First-principles data

Calculations on W2Co2TiHf (Imm2, #44) with PET-OMat-S (machine-learned potential) yield a min. optical phonon freq. at Γ (imag. as negative) of 63.53 1/cm. Calculations on Pd4Mo (R-3m, #166) with MEAM (force field) yield a mean atomic volume of 14.9 Å^3/atom. With HSE, we obtain for CsHBrI (Pm) a calculated direct gap Eg,dir of 4.937 eV. With r²SCAN, we obtain for Ni6MoHf (P-6m2, #187) a mean atomic volume of 12.0 Å^3/atom. With PBEsol+DMFT, we obtain for Au3Nb (P4/mmm, #123) a calculated band gap of 0.00 eV. With GGA-PBEsol, we obtain for PbCdSn2Se4 (P2/m) (+0.75% uniaxial strain along [100]) a min. optical phonon freq. at Γ (imag. as negative) of 34.96 1/cm. Calculations on ZnHgCdS3 (Cm, #8) with DD-r²SCANH yield a calculated band gap of 2.00 eV. Calculations on Ga4InAlP4Sb2 (P1, #1) with SOGGA (remark: doubtful) yield a mh* (harmonic average over directions) of 0.162 m_e.